DFT results

triclinic Al7IrW12O48 (P1, No. 1) | r2SCAN | shear modulus: 39 GPa | Young's modulus: 93 GPa
orthorhombic NaPb4Se5 (Immm, No. 71), (011) surface plane | r2SCAN+rVV10 | surface energy: 0.45 J/m2